Simulation summary

Crystal & Space group & Case & Theory & Remark & Result \\
\hline
trigonal Ta$_2$HfC$_2$Si & P3m1 & - & LDA & - & D(E) averaged from about 0.2 eV below to about 0.2 eV above E$_F$ 0.419 states/eV per atom \\
tetragonal AlInSb$_2$ & P$\bar{4}$m2 & at 2 GPa & MACE-MPA-0+D3(BJ) (machine-learned potential) & - & min. optical phonon freq. at Γ (imag. as negative) 45.72 cm⁻¹ \\
tetragonal SnPdAg$_2$O$_4$ & I$\bar{4}$m2 & - & SevenNet-l3i5 (machine-learned potential) & - & min. optical phonon freq. at Γ (imag. as negative) -66.44 cm⁻¹ \\
trigonal PtSSe & P3m1 & +2% uniaxial strain along [1-100], other dimensions held & PBE+D3(BJ) & - & D(E) averaged from about 0.4 eV below to about 0.4 eV above E$_F$ 0.213 states/eV per atom; elastic strain energy 4.507 meV per atom; uniaxial stress (+ tensile, − compressive) 3.963 GPa \\
monoclinic GaIn$_7$As$_8$ & Pm & -2.25% biaxial strain in the (001) plane & r²SCAN & - & elastic strain energy 11.64 meV per atom; direction-averaged in-plane stress σ$_{ip}$ (positive for tension) -3.067 GPa \\
tetragonal ZnSrAsF & P4/nmm & - & PBEsol & doubtful & ε$_∞$ (isotropic average) 8.570; long-wavelength refractive index n$_∞$ averaged over polarisation directions 2.928 \\
trigonal AuCu$_2$Ag & P3m1 & +1.2% biaxial strain in the (10-10) plane & r²SCAN & - & D(E) averaged from about 0.2 eV below to about 0.2 eV above E$_F$ 0.274 states/eV per atom; mean Fermi speed 11.81 10⁵ m/s \\
orthorhombic SSeI$_4$ & Cmmm & at 2 GPa & rev-vdW-DF2 & - & maximum first-shell I–neighbour separation r$_{max}$ 2.801 angstrom; volume change -10.55 % \\
MgMnOTe & Pm & - & PBE & - & average nearest-neighbor distance at the 6-coordinate Te site 2.940 angstrom \\
orthorhombic GaAuSSe & I2$_1$2$_1$2$_1$ & - & SevenNet-0 (machine-learned potential) & doubtful: it relaxed to a cell whose proportions differ from the given one's by over 8%; without LO-TO splitting & top zone-centre optical mode 283 cm⁻¹ \\
orthorhombic Sn$_5$GePb$_4$ & Imm2 & - & PET-MAD-S 1.6 (machine-learned potential) & - & min. optical phonon freq. at Γ (imag. as negative) 22.63 cm⁻¹ \\
rhombohedral GaScMg$_3$O$_6$ & R3m & +1.5% shear strain between [1-100] and [0001] & PBEsol & - & electron effective mass m* 0.47 m0 \\